First-principles data

Within r2SCAN, hexagonal tantalum indium tin carbide (Ta4InSnC2) (P-6m2, hexagonal) is found to have an interband ε2 (3 eV) of 15 and an interband ε2 (5 eV) of 12.

Within r2SCAN, orthorhombic Mg-Pd-Au compound MgPdAu (Cmcm, orthorhombic) is found to have a formation energy of -0.56 eV/atom.

orthorhombic Na3SrEu2BiSb2 (Amm2, orthorhombic) was studied in HSE06, where its calculated band gap equals 1.16 eV.

monoclinic scandium zirconium nitride (ScZr5N4) (C2/m, monoclinic) was studied in r2SCAN, where its unscreened plasma energy of free electrons equals 3.19 eV, its least unscreened plasma energy over polarisations equals 2.14 eV, its lowest plasmon equals 14.30 eV, its sunlight absorbed by an opaque piece equals 47 %, its daylight through a 10 nm film equals 30 % and its width of hyperbolic range equals 0.00 eV.

Within r2SCAN, orthorhombic lanthanum palladium germanide (LaPd5Ge2) (Immm, orthorhombic) is found to have an elastic constant (C44) of 29.0 GPa, an elastic constant (C55) of 62.4 GPa and an elastic constant (C66) of 40.9 GPa.

Within r2SCAN, Ta4RuRh5 (P-1) is found to have a permittivity at 633 nm (ε1) of 8.7 and a permittivity at 633 nm (ε2) of 31.

NbFeAs (Pnma) was studied in r2SCAN, where its elastic constant (C44) equals 90.7 GPa, its elastic constant (C55) equals 62.4 GPa and its elastic constant (C66) equals 131 GPa.

tetragonal Hf-Ru-Au compound Hf2RuAu (P4/mmm, tetragonal) was studied in r2SCAN, where its plasma frequency equals 5.04 eV, its rms Fermi velocity equals 5.37 ×10⁵ m/s, its resistivity times mean free path equals 10.9 ×10⁻¹⁶ Ω m², its lowest plasma frequency equals 4.74 eV, its highest plasma frequency equals 5.18 eV and its resistivity times mean free path along best axis equals 10.4 ×10⁻¹⁶ Ω m².